DFT results

| Formula | Case | Method | Remark | Energy of the transition state less that on the clean surface, both relative to the gas [eV] |
|---|---|---|---|---|
| decomposition of surface-bound CH3CH2OH to surface-bound CH2CH2OH and H on Rh(111) with 3.0 coadsorbed CH2CHCH2 per nm² | in-plane cell area 1.01 nm² | r2SCAN+rVV10//rev-vdW-DF2 | the same calculation in rev-vdW-DF2 missed its lab check on clean surfaces' barriers; the slab's lower magnetic state isn't used; it binds differently on the clean surface | 0.40 |
| chd* → cyclo[CH2CHCHCHCHCH]* + H* on the (110) facet of Mo precovered with 1.7 C6H6 per square nanometre | 1.75 nm² cell, chd: 1,3-cyclohexadiene | RPBE//rev-vdW-DF2 | the clean surface's cell may differ in width | 0.44 |